Sr2Bi2O5 (space group P2_1/c, No. 14) | r²SCAN | bandgap pressure coefficient αP: -36.8 meV/GPa | calculated volumetric deformation potential of the energy gap: 1.94 eV | calculated aV (lowest direct gap): 0.80 eV | K: 52.7 GPa
Ni(NH3)2C2O4 (space group C2/c) | r²SCAN+U+rVV10 | rigidity modulus: 7.4 GPa | Young modulus: 20.5 GPa | Poisson coefficient: 0.38 | volumetric mass density: 2.03 g cm⁻³ | K: 26.9 GPa | A^U: 5.9
TaNb2Tc3 (space group P4/mmm, No. 123) | r²SCAN | reflectance dip wavelength: 430 nm | R at the reflectance dip: 57 %
C16H18BrNO4 (space group P21) | HSE06 | calculated band gap: 3.34 eV
titanium azide trichloride (Ti(N3)Cl3) (space group P-1, No. 2) | r²SCAN+rVV10 | rigidity modulus: 7.9 GPa | Young modulus: 19.8 GPa | Poisson coefficient: 0.25 | volumetric mass density: 2.36 g cm⁻³ | K: 11.9 GPa | A^U: 2.5
CsKTe5 (space group Cm) | r²SCAN+rVV10 | calculated band gap: 0.53 eV
SrCoF6 (space group R-3) | r²SCAN+U | μ_Co: 0.90 Bohr magnetons
NbFeGe (space group P4/nmm, No. 129) | r²SCAN | bare conduction-electron plasma energy Ep: 2.59 eV | minimum Drude plasma frequency over polarization directions: 2.38 eV | lowest bulk plasmon energy: 19.54 eV | solar-weighted absorptance of an optically thick sample: 42 % | luminous transmittance of a 10 nm thick film: 20 % | width of the hyperbolic region: 0.00 eV
NpBe13 (space group Fm-3c, No. 226) | r²SCAN | 6d-projected electron count per Np site in the occupied bands: 2.5 | Np 6d-band center vs. EF (occupied states): -2.76 eV | 5f-projected electron count per Np site in the occupied bands: 3.9 | Np 5f-band center vs. EF (occupied states): -0.78 eV
Mn6O5F7 (space group C2, No. 5) | r²SCAN+U | calculated band gap: 0.00 eV
Zr2Rh5Ge (space group Pbam, No. 55) | r²SCAN | colour parameter L*: 79 | CIE a*: 1 | b* (CIELAB color): 0.00 | chroma in the CIE L*a*b* colour space: 1
Mg6Zn5Al (space group Cmmm) | r²SCAN | plasma energy: 7.82 eV | Fermi-surface rms average of vF: 11.9 ×10⁵ m/s | bulk resistivity × electron mean free path: 10.1 ×10⁻¹⁶ Ω m² | lowest Drude plasma frequency: 7.49 eV | largest principal plasma frequency: 8.02 eV | electrical resistivity times electron mean free path (ρ·λ) for transport along the best axis: 9.71 ×10⁻¹⁶ Ω m²
Ti2Ir2Sn (space group P4/mbm, No. 127) | r²SCAN | V/N: 16.6 Å³/atom
BaSrPt2Ga4 (space group Amm2, No. 38) | r²SCAN | bare conduction-electron plasma energy Ep: 3.96 eV | minimum Drude plasma frequency over polarization directions: 3.34 eV | lowest bulk plasmon energy: 12.04 eV | plasmonic FOM (−Re ε/Im ε) at 633 nm: 0.47 | solar-weighted absorptance of an optically thick sample: 42 % | luminous transmittance of a 10 nm thick film: 37 %
Li(H2S)(SH) (space group C2/m) | r²SCAN+rVV10 | convex hull distance ΔE_hull: 35 meV atom⁻¹ | cohesive energy of the solid: 2.95 eV/atom | volumetric mass density: 1.26 g cm⁻³
scandium(III) selenide (Sc2Se3) (space group C2/m, No. 12) | r²SCAN | C11: 106 GPa | C12: 25.0 GPa | C13: 28.2 GPa | C22: 109 GPa | C23: 28.8 GPa | C33: 92.4 GPa